Calculated properties

Task: estimate the DFT-LDA result for a neutral vanadium antisite on the Ir site (site 1 of 2) in VCrIr₆ (P6̄m2, No. 187) (24-site supercell, all Δμ = 0 relative to the elemental phases) (remark: doubtful: it includes the strain energy of another functional's geometry).
Answer: ΔE_f -0.2 eV

Q: What does DFT (PBEsol) give for a neutral La interstitial in LaPtAlSi₂ (I4mm, No. 107) (45-site supercell, all Δμ = 0 relative to the elemental phases)?
A: The ΔE_f is 4.3 eV.

Q: What does DFT (PBEsol) give for a neutral Ag vacancy (16-fold site) in Pt7Ag6 (R-3m) (52-atom cell, Ag-rich)?
A: The ΔE_f is 1.1 eV.

Task: estimate the SCAN+rVV10 result for a neutral Sb vacancy (site 3 of 4) in In2AlAsSb2 (P3m1) (36-atom cell, from the pure elements) (remark: doubtful: it includes the strain energy of another functional's geometry).
Answer: ΔE_f 3.3 eV

Task: estimate the DFT-LDA result for a neutral Au antisite on the In site (site 2 of 3) in Pd₄AuIn₃ (P4/mmm, No. 123) (32-site supercell, all Δμ = 0 relative to the elemental phases) (remark: doubtful: it includes the strain energy of another functional's geometry).
Answer: ΔE_f 0.9 eV

Q: What does PET-OMat-S (machine-learned potential) give for a neutral As vacancy in Rh2Ni2AsP (P4mm) (24-atom cell, from the pure elements)?
A: The ΔE_f is 2.9 eV.

Q: What does SOGGA give for a neutral Co vacancy (next to 11 Co and 1 Ti) in TiCo₈ (I4/mmm, No. 139) (titanium-rich, 27 atoms/cell) (remark: doubtful: it includes the strain energy of another functional's geometry)?
A: The ΔE_f is 2.3 eV.

Task: estimate the PET-MAD-S 1.6 (machine-learned potential) result for neutral interstitial C in Ca₂Cu₄ZnGe₃ (P4̄m2, No. 115) (30-site supercell, all Δμ = 0 relative to the elemental phases).
Answer: ΔE_f 3.2 eV

Q: What does GAM give for a neutral Zr vacancy (site 3 of 4) in Zr7CN6 (C2/m) (42-atom cell, from the pure elements) (remark: doubtful: it includes the strain energy of another functional's geometry)?
A: The ΔE_f is 2.1 eV.

Q: What does DFT (PBEsol) give for a neutral P vacancy in CaCo4P2 (P42/mnm) (28-atom cell, from the pure elements)?
A: The ΔE_f is 4.3 eV.

Task: estimate the TM result for a neutral Cu antisite on the Ga site in CuGaSn₂O₆ (R3, No. 146) (40-site supercell, all Δμ = 0 relative to the elemental phases) (remark: doubtful: it includes the strain energy of another functional's geometry).
Answer: ΔE_f 3.1 eV

Q: What does DFT (PBEsol) give for a neutral Sn-on-Ag antisite (10-fold site) in Ag12In6Sn (R-3) (38-atom cell, from the pure elements)?
A: The ΔE_f is 0.1 eV.